At the r²SCAN+U+rVV10 level, FeZrCl6 [C2/c] (remark: the magnetic order is undecided) shows a magnetization M of 0.00 μB per atom.

According to HSEsol, K5NaS3 [Imm2] has a magnetization M of 0.00 μB per atom.

According to r2SCAN meta-GGA, ThCo4Ni [P-6m2] has a magnetization M of 0.96 μB per atom.

At the r2SCAN meta-GGA level, CaEu4F10 [Immm] (remark: the magnetic order is undecided) shows a magnetization M of 1.87 μB per atom.

According to r²SCAN+rVV10, CaPdCl6 [R-3] has a magnetization M of 0.00 μB per atom.

According to r2SCAN meta-GGA, NiMnTe [P4/nmm] has a magnetization M of 0.00 μB per atom.

At the r²SCAN+U level, LaFe2Si2O8 [P1] shows a magnetization M of 0.00 μB per atom.

At the r2SCAN meta-GGA level, NaMg2PS [P3m1] shows a magnetization M of 0.00 μB per atom.

At the r2SCAN meta-GGA level, LiBeVO4 [I212121] shows a magnetization M of 0.00 μB per atom.

According to r²SCAN+rVV10, SrCaO2 [R-3m] has a magnetization M of 0.00 μB per atom.

At the r2SCAN meta-GGA level, KZn4Sb3 [P4/mmm] shows a magnetization M of 0.00 μB per atom.

At the r²SCANh level, CsXeF3 [P63/mmc] shows a magnetization M of 0.00 μB per atom.

At the r²SCAN+rVV10 level, CrIBr2 [C2/m] (remark: the magnetic order is undecided) shows a magnetization M of 0.75 μB per atom.

According to r2SCAN meta-GGA, ThMgCo4 [F-43m] has a magnetization M of 0.73 μB per atom.

According to r2SCAN meta-GGA, Y3Mn5O12 [Pm] has a magnetization M of 0.50 μB per atom.

At the r²SCAN+U+rVV10 level, Mn4AsCl5 [P-1] shows a magnetization M of 0.00 μB per atom.

At the r²SCAN+rVV10 level, Na2PdSe2 [P21/c] shows a magnetization M of 0.00 μB per atom.

According to HSE06 hybrid DFT, BiHgO2I [P21/m] has a magnetization M of 0.00 μB per atom.

According to r²SCAN+rVV10, TlAgCdSe2 [P-3m1] has a magnetization M of 0.00 μB per atom.

At the r2SCAN meta-GGA level, InGa3 [Pmc21] shows a magnetization M of 0.00 μB per atom.

According to r2SCAN meta-GGA, Hg6Ge3Se11 [P1] has a magnetization M of 0.00 μB per atom.

At the r2SCAN meta-GGA level, ThVO4F [Cmce] shows a magnetization M of 0.00 μB per atom.

At the r²SCAN+rVV10 level, MgGaBiTe [Pmm2] shows a magnetization M of 0.00 μB per atom.

At the r²SCAN+D4 level, P14S6 [Cm] shows a magnetization M of 0.00 μB per atom.

At the r2SCAN meta-GGA level, Rb4Pb2Zr3O7 [P-1] shows a magnetization M of 0.00 μB per atom.

According to r2SCAN meta-GGA, K2Ag4Se3 [C2/m] has a magnetization M of 0.00 μB per atom.

At the r2SCAN meta-GGA level, V2H2O [C2/m] shows a magnetization M of 0.00 μB per atom.

At the r2SCAN meta-GGA level, Sr3Pt2Sn3 [P-62m] shows a magnetization M of 0.00 μB per atom.

According to r²SCAN+U+rVV10, Mn2ThSi4O12 [P4/nbm] has a magnetization M of 0.00 μB per atom.

According to r²SCAN+U, CsMo3O8 [P-3m1] has a magnetization M of 0.00 μB per atom.

At the r²SCANh level, Ag2BeS2 [Ibam] shows a magnetization M of 0.00 μB per atom.

According to DFT (PBE), Co2B2O5 [P-1] has a magnetization M of 0.00 μB per atom.